Simulation summary

## silicon (100) surface (2×1) whose dimers each carry one hydrogen atom and one OH group, with all the groups on the same side of the row, C atom (bonded to 3 H and Ga; one of 3 alike) of intact adsorbed GaMe3, coverage 0.85 × 10¹⁴ cm⁻²
r2SCAN ΔSCF on r2SCAN+rVV10 geometries results
remark: its lab check passed, but had no case like this
C 1s binding energy (referenced to the vacuum level of the adsorbate-free surface, calibrated to one measured line): 287.61 eV